First-principles data

P63/mmc NiSb(10-10) on F-43m AlSb(110) / r²SCAN+rVV10 (remark: this method failed a lab check: work of separation) / work of separation W$_{sep}$ 0.814 J/m²
Cmcm Nb2B3(010) on Fm-3m TiN(100) / r²SCAN+rVV10 / work of separation W$_{sep}$ 2.35 J/m² / shortest distance across the interface 2.29 Å / contact potential difference 1.40 eV
cubic LaPd$_{3}$(111)/H-phase Ti$_{2}$AlN(0001) junction / r²SCAN+rVV10 / work of separation W$_{sep}$ 3.86 J/m² / shortest distance across the interface 2.74 Å / contact potential difference -1.20 eV
CaWO$_{4}$(001) covered by Pb(001) / r²SCAN+rVV10 (remark: this method failed a lab check: a work of adhesion's change between two substrates) / work of separation W$_{sep}$ 0.300 J/m² / work of adhesion (lesser of the work of separation and twice the metal surface energy) 0.298 J/m² / contact angle 111 deg
cubic SrO(100)/cubic NbRuSb(110) junction / r²SCAN+rVV10 / work of separation W$_{sep}$ 1.09 J/m² / shortest distance across the interface 1.97 Å / interfacial dipole -2.88 eV
cubic PrB$_{6}$(111)/hexagonal MoN(11$\bar{2}$0) junction / r²SCAN+rVV10 / work of separation W$_{sep}$ 2.75 J/m² / shortest distance across the interface 1.52 Å / contact potential difference 0.00853 eV
orthorhombic BaBr$_{2}$(001)/monoclinic Nb$_{2}$O$_{5}$(100) junction, lattice match 2 / r²SCAN+rVV10 / work of separation W$_{sep}$ 0.560 J/m² / shortest distance across the interface 2.77 Å / interfacial dipole -0.370 eV
cubic LiZn(100)/antiferroelectric PbZrO$_{3}$(001) junction / r²SCAN+rVV10 (remark: this method failed a lab check: work of separation) / work of separation W$_{sep}$ 1.23 J/m²
fcc Cu(111)/tetragonal BAsO$_{4}$(100) junction / r²SCAN+rVV10 (remark: this method failed a lab check: work of separation) / work of separation W$_{sep}$ 0.683 J/m²
body-centered cubic Nb(100)/cubic TiN(100) junction / r²SCAN+rVV10 / work of separation W$_{sep}$ 2.74 J/m² / shortest distance across the interface 2.21 Å / contact potential difference 0.727 eV
tetragonal CuInSe$_{2}$(110)/tetragonal CuInS$_{2}$(110) junction / r²SCAN+rVV10 / work of separation W$_{sep}$ 1.22 J/m² / shortest distance across the interface 2.23 Å / interfacial dipole 0.00701 eV
cubic HfO$_{2}$(111)/orthorhombic Pb$_{3}$O$_{4}$(110) junction / r²SCAN+rVV10 / work of separation W$_{sep}$ 0.646 J/m² / shortest distance across the interface 2.11 Å / interfacial dipole 1.20 eV